First-principles data

We ran HSE06 hybrid DFT on Ba2La2O5 [Cmce] and found that its computed band gap E_g is 4.63 eV.
We ran r2SCAN meta-GGA on SrZrSi2O7 [P21/c] and found that its shear modulus of elasticity is 54 GPa and its Young's modulus (Y) is 139 GPa.
We ran r2SCAN+rVV10 on Bi₃InTe₄ [R3̄m] and found that its computed band gap E_g is 0.00 eV.
We ran r2SCAN meta-GGA on TiV₂B₄ [Immm] and found that its incompressibility is 277 GPa.
We ran r2SCAN meta-GGA on PbSb2O6-type strontium metaantimonate and found that its E_f is -2.08 eV/atom.
When Zr₄BN₃ [Cmcm] is calculated with r2SCAN meta-GGA, the shear modulus of elasticity is 148 GPa and the Young's modulus (Y) is 368 GPa.
When a Naᵢ center in Ca₆Sn₂O [Fm3̄m] is calculated with the study of a defect (r2SCAN, against HSE06's band edges), the E_form (mid-gap Fermi level, growth conditions favoring the defect) is 2.60 eV and the energy to form the interstitial from its elemental reservoir at a mid-gap Fermi level is 2.60 eV.
When FePt7N16 [R-3] is calculated with r2SCAN meta-GGA, the incompressibility is 304 GPa.
We ran HSE06 hybrid DFT on bismuth tetratitanate [C2/m] and found that its computed direct band gap is 3.99 eV.
When Sc₂ZrN [Immm] is calculated with r2SCAN meta-GGA, the volume is 18.4 Å3/atom.
We ran r2SCAN+rVV10 on a neutral Hf vacancy in Tl2Cu2Hf3Se8 [C2/m] and found that its change in net spin moment caused by a single vacancy is 0.00 μB.
When the (101̄0) surface of Sc₂Co₃Ru [P6₃/mmc] is calculated with r2SCAN meta-GGA (remark: on (10−10), with the saddle 0.77 eV below the gas), the r2SCAN activation energy for H₂O dissociation from the gas phase is 0.00 eV.